{"compound": "Co₂Pd₂Pt₆Si", "space_group": "P4/mmm, No. 123", "method": "DFT-r2SCAN", "largest atomic moment [μB]": 2.28, "magnetisation [T]": 0.45, "size of the spin polarisation at Fermi level [%]": 38, "lead of parallel spins over the best other order [meV per magnetic atom]": 5}
{"compound": "Cs₃GdHg₃O₆", "space_group": "R3̄m, No. 166", "method": "DFT-PBE", "largest atomic moment [μB]": 6.81, "magnetisation [T]": 0.21, "lead of parallel spins over the best other order [meV per magnetic atom]": 0.0}
{"compound": "KAgBeF5", "space_group": "C2/c", "method": "DFT-r2SCAN", "largest atomic moment [μB]": 0.50, "magnetisation [T]": 0.00, "lead of parallel spins over the best other order [meV per magnetic atom]": -104}
{"compound": "CrVWO₆", "space_group": "P4₂nm, No. 102", "method": "r2SCAN+U", "largest atomic moment [μB]": 2.42, "magnetisation [T]": 0.00, "lead of parallel spins over the best other order [meV per magnetic atom]": -5.9}
{"compound": "GdIr₂GeSi", "space_group": "I4mm, No. 107", "method": "DFT-r2SCAN", "largest atomic moment [μB]": 7.11, "magnetisation [T]": 0.00, "size of the spin polarisation at Fermi level [%]": 0.0, "lead of parallel spins over the best other order [meV per magnetic atom]": -25}
{"compound": "CrSnO4", "space_group": "C2/m", "method": "r2SCAN+U", "largest atomic moment [μB]": 1.81, "magnetisation [T]": 0.36, "lead of parallel spins over the best other order [meV per magnetic atom]": 3}
{"compound": "Mn₄Ni₄PtZn", "space_group": "R3̄m, No. 166", "method": "DFT-r2SCAN", "largest atomic moment [μB]": 3.80, "magnetisation [T]": 1.76, "size of the spin polarisation at Fermi level [%]": 24, "lead of parallel spins over the best other order [meV per magnetic atom]": 34}
{"compound": "Tl₂Cu₃Pd₂PtO₈", "space_group": "C2/c, No. 15", "method": "r2SCAN+rVV10", "remark": "the magnetic order is undecided", "largest atomic moment [μB]": 0.55, "lead of parallel spins over the best other order [meV per magnetic atom]": -26}